We ran SevenNet-l3i5 (machine-learned potential) on RhPt2B [Pmmn] and found that its average volume per atom is 13.6 Å³/atom.

When YScO3 [R-3] is calculated with r²SCAN+D3(BJ)-ATM, the average volume per atom is 13.0 Å³/atom.

We ran MACE-MPA-0 (machine-learned potential) on CrMnAl intermetallic [No. 107] and found that its average volume per atom is 12.2 Å³/atom.

When Ca₃ZrPd₄ intermetallic [No. 123] is calculated with PBEsol, the average volume per atom is 20.4 Å³/atom.

We ran PBEsol on CeNiAl₃Si (cerium nickel aluminum silicide) [No. 8] and found that its average volume per atom is 16.7 Å³/atom.

When Li₂SnS₂O [No. 1] is calculated with PBEsol, the average volume per atom is 17.9 Å³/atom.

We ran r2SCAN on FeNiRh₄S₈ (iron nickel rhodium sulfide) [No. 216] and found that its average volume per atom is 16.0 Å³/atom.

We ran PBEsol on BeAg₂SiSe₄ [No. 82] and found that its average volume per atom is 21.8 Å³/atom.

We ran r²SCAN+SOC on Ta8Pt [Fmmm] and found that its average volume per atom is 17.6 Å³/atom.

When SrNi2ZnF8 [Cmmm] is calculated with PET-OMat-S (machine-learned potential), the average volume per atom is 13.6 Å³/atom.

We ran PBEsol on Zr₂RuGe₂ (zirconium ruthenium germanide) [No. 127] and found that its average volume per atom is 17.1 Å³/atom.

We ran MACE-MPA-0 (machine-learned potential) on Au₂AsPO₈ [No. 81] and found that its average volume per atom is 14.1 Å³/atom.

We ran PET-OMat-S+D3(BJ) (machine-learned potential) on La₂SnI₂ (lanthanum tin iodide) [No. 164] and found that its average volume per atom is 39.1 Å³/atom.

We ran HSE06 on Sc₄IrCuAuIn [No. 10] and found that its average volume per atom is 19.0 Å³/atom.

When La₂Cu₄GeP₃ [No. 115] is calculated with MACE-MPA-0 (machine-learned potential), the average volume per atom is 17.2 Å³/atom.

When Sc₄SbTe₃ [No. 25] is calculated with HSE06, the average volume per atom is 25.6 Å³/atom.

When MgCdGa₇ intermetallic [No. 44] is calculated with HSE06, the average volume per atom is 19.0 Å³/atom.

When Zn₄Cd₂SnO₈ (zinc cadmium tin oxide) [No. 139] is calculated with HSE06, the average volume per atom is 12.0 Å³/atom.

We ran PET-OMat-S (machine-learned potential) on SrAu2Zn2 [P4/nmm] and found that its average volume per atom is 22.1 Å³/atom.

We ran HSE06 on GaBP₂ [No. 156] and found that its average volume per atom is 15.7 Å³/atom.

We ran PET-OMAD-S (machine-learned potential) on Ca3Cu3Ga6Sn2Si [C2] and found that its average volume per atom is 19.2 Å³/atom.

When Mg5Se4Te [I-4m2] is calculated with PBEsol, the average volume per atom is 27.5 Å³/atom.

When Hf3Rh2PdAl3 [P-62m] is calculated with PBEsol, the average volume per atom is 16.7 Å³/atom.

We ran r²SCAN+D3(BJ) on Ag₂SiTe₃ [No. 8] and found that its average volume per atom is 29.9 Å³/atom.

We ran PET-OMat-S (machine-learned potential) on RhPd₈ intermetallic [No. 139] and found that its average volume per atom is 15.2 Å³/atom.

When ScPdCu₂Ni₂ intermetallic [No. 44] is calculated with PBEsol, the average volume per atom is 12.8 Å³/atom.

When Sc₂SnO₂ (scandium tin oxide) [No. 139] is calculated with PBEsol, the average volume per atom is 16.6 Å³/atom.

We ran PET-OMat-S (machine-learned potential) on Cs4La4Bi4SeS [Cmmm] and found that its average volume per atom is 45.7 Å³/atom.

We ran PBEsol on La₄CoSb₂ (lanthanum cobalt antimonide) [No. 65] and found that its average volume per atom is 28.3 Å³/atom.

We ran r²SCAN+D3(BJ) on Ti₆Al₂PN [No. 12] and found that its average volume per atom is 15.0 Å³/atom.

We ran r2SCAN on IrZnIn₂ intermetallic [No. 194] and found that its average volume per atom is 18.4 Å³/atom.

We ran PBEsol on ScCo2BSi [I4mm] and found that its average volume per atom is 11.4 Å³/atom.